Computed values

[HSE06] NiZnGa (space group P42/mmc) (remark: doubtful: it includes the strain energy of another functional's geometry): ΔEf = -0.31 eV atom⁻¹
[TM] Pd1 Ru1 Y1 (space group Imma): calculated E_gap = 0.00 eV